{"formula": "SnS-structured monolayer GeS", "case": "at -1% biaxial strain, uniform polarization reversal at fixed lattice", "xc": "HSE06 on r²SCAN+rVV10 geometries", "remark": "not checked against measurements; not at this method's own saddle", "transition barrier between opposite polarization states [meV per 4-atom cell]": 545.70}
{"formula": "one-monolayer-thick SnS nanosheet adopting the SnS structure type", "case": "at +2% biaxial strain, uniform polarization reversal at fixed lattice", "xc": "LDA", "remark": "not checked against measurements", "transition barrier between opposite polarization states [meV per 4-atom cell]": 4.05}
{"formula": "SnS-structured monolayer GeSe", "case": "at +4% strain along the armchair axis with the other axis held, uniform polarization reversal at fixed lattice", "xc": "LDA", "remark": "not checked against measurements", "transition barrier between opposite polarization states [meV per 4-atom cell]": 78.06}
{"formula": "SnS-structured monolayer SnTe", "case": "at -2% biaxial strain, uniform polarization reversal at fixed lattice", "xc": "r²SCAN+rVV10", "remark": "not checked against measurements", "transition barrier between opposite polarization states [meV per 4-atom cell]": 1.43}
{"formula": "SnS-structured monolayer SnSe", "case": "at +4% biaxial strain, uniform polarization reversal at fixed lattice", "xc": "r²SCAN+rVV10", "remark": "not checked against measurements", "transition barrier between opposite polarization states [meV per 4-atom cell]": 122.72}